aluminium nitride, beryllium-vacancy pair (BeAl–VN), total magnetization (μB): 1 for q = +1, 0 for q = 0 by r2SCAN -> configuration coordinate displacement ΔQ for the +1/0 transition 2.23 amu^½ Å, peak atomic displacement for the +1/0 charge-state pair 0.31 angstrom
clean NiAl(110) surface, C atom (bonded to 3 H and N; one of 4 alike) of intact adsorbed SiMe2(NMe2)2, θ = 1.08 nm⁻² by r²SCAN ΔSCF on r²SCAN+rVV10 geometries (remark: not checked against measurements; the hole is probably overscreened in this small cell) -> work-function-corrected C 1s BE shift (adsorbate-free surface Φ added) relative to C bonded to 3 H and N in gas-phase Me2Si(NMe2)2 -0.07 eV
2×1 Si0.25Ge0.75(001) with an adlayer of hydrogen everywhere but the reacting site, band of the symmetric Si-B stretch of BH2 bonded to two Si (one mode per cell) at the reacting site after the step B2H6(g) → BH3* + BH3(g) (at the two atoms of one dimer (bare Si and bare Si)), in-plane cell area of 2.5 nm² by r²SCAN+rVV10 (remark: the product may have lower forms) -> harmonic frequency 599 1/cm
SiMe3Cl adsorbed on bare monoclinic ZrO2(001), coverage 0.93 per nm², reacted: split into SiC3H9 (on O) and Cl (on Zr), 1 Si-Cl bond opened by RPBE-D3//r²SCAN+rVV10 (remark: not checked against measurements; the surface is metastable, as it has a lower form; other products may be lower) -> reaction energy for chemisorption from the gas, with reaction at the surface (negative = exothermic) -2.28 eV
surface reaction N2O_ads → N2_ads + O_ads on Rh(111) with 9.9 × 10¹⁴ cm⁻² of preadsorbed O, in-plane cell area 1.01 nm² by r²SCAN+rVV10//rev-vdW-DF2 (remark: the same calculation in rev-vdW-DF2 missed its lab check on clean surfaces' barriers; the layer rearranges into a higher form than its reference, and a lower one may exist; the barrier may be far too high, as the path may not begin at the reactant's lowest pose; the search may have missed a lower arrangement of the layer; the slab's lower magnetic state isn't used) -> reverse activation energy relative to the separately adsorbed products 2.56 eV
bare Cu(111), ordered monolayer of the phosphonic acid C12H27O3P (R-PO(OH)2 → RPO3* + H2, R = dodecyl), 5.21 molecules per nm², 2 per cell by BEEF-vdW on rev-vdW-DF2 geometries (remark: not checked against measurements; the molecules pull a cation off the surface, and may etch it) -> ΔE_rxn per molecule (vs uncoated surface + gas, negative if favourable) -0.61 eV
decomposition of surface-bound CH3CH(CH3)OH to surface-bound CH3C(CH3)OH and H on Ru(0001) with 2.9 coadsorbed CH2CHCH2 per nm², in-plane cell area 1.02 nm² by RPBE//rev-vdW-DF2 (remark: any barrier to entering the layer is left out) -> transition-state energy relative to the gas-phase reactant 1.91 eV
ZrSi2 (Cmcm), Al on Si's site, the lowest of the inequivalent sites, rich limits set by the pure elements or spontaneous vacancies, ignoring other compounds by optB86b-vdW on r²SCAN geometries (remark: not checked against measurements) -> defect formation energy of dissolved Al, Zr-rich chemical potentials, bulk Al reference -1.06 eV, defect formation energy of dissolved Al, Si-rich chemical potentials, bulk Al reference -0.06 eV
fluorinated (001)-oriented m-HfO2 slab with 7.6 bridge-bonded F atoms per nm², C atom (bonded to 2 H, O and C) of intact adsorbed EtOH, θ = 0.95 nm⁻² by HSE06 ΔSCF on r²SCAN+rVV10 geometries (remark: not checked against measurements; one of several forms of this termination; the surface is metastable, as it has a lower form) -> C 1s core-electron binding-energy shift referenced to the C with 2 H, O and C neighbours in gas-phase EtOH 0.09 eV
(Sc, V)-codoped t-HfO2 (P42/nmc) with dopants on 6.25% and 6.25% of cation sites, respectively, no applied stress, one SQS realization with cell contents Hf28Sc2V2O64 by r²SCAN+rVV10 (remark: this method missed its lab check; the tetragonal cell is distorted, and is tetragonal only on average) -> total energy relative to the ferroelectric orthorhombic phase (Pca21) 6.1 meV per formula unit
Ir in place of one Si atom 0.7 Å below the Si/Ti-terminated TiSi(210) surface, axes b < c < a by BEEF-vdW on rescaled rev-vdW-DF2 geometries (remark: the same calculation in rev-vdW-DF2 missed its lab check on pure metals) -> substitution energy of Ir for Si relative to bulk Ir and bulk Si 0.49 eV, solute segregation energy (zero at the corresponding site 5.0 Å deep, negative where this site is more stable) -0.36 eV
a shorted capacitor of tetragonal (P4mm) PbTiO3 (001) on SrO-ended SrRuO3(001) and under Pd(001), 17 cation planes thick, ending in TiO2, cubic perovskite SrRuO3 and fcc Pd strained to fit the film, abrupt single-domain model, polarized away from the top interface, planes counted from the interface that the polarization points away from by r²SCAN+rVV10 (remark: not checked against measurements) -> out-of-plane polar displacement of cations relative to anions in cation layer 7 0.25 angstrom, out-of-plane polar displacement of cations relative to anions in cation layer 8 0.32 angstrom, out-of-plane polar displacement of cations relative to anions in cation layer 9 0.25 angstrom, out-of-plane polar displacement of cations relative to anions in cation layer 10 0.32 angstrom, out-of-plane polar displacement of cations relative to anions in cation layer 11 0.25 angstrom, out-of-plane polar displacement of cations relative to anions in cation layer 12 0.32 angstrom